Simulation summary

compound & symmetry & case & method & remark & result \\
\hline
Ca3AsPO8 & #160 & - & PBEsol & - & calculated bandgap 4.36 eV \\
GaAl5P6 & #8 & neutral Al-site vacancy (site 2 of 5), calculated in a cell of 36 atoms & LDA & doubtful: the moment doesn't fit the electron count, so bands are partly filled on this k-mesh & net μ_spin per cell 1.207 μ_B; maximum spin magnetic moment on a single atom 0.146 μ_B \\
diamond cubic Si & Fd-3m & (111) surface, 12.6 Å film, hydrogen-capped & r²SCAN & - & film thickness t between the outermost non-hydrogen atom centers 10.16 Å; smallest separation between two non-hydrogen atoms 2.351 Å \\
Ta2Mo2CN3 & #156 & neutral Mo-site vacancy (site 1 of 2), relative to the pure elements, supercell of 32 atoms & PET-MAD-S 1.6 (machine-learned potential) & - & formation energy E_f 0.95 eV \\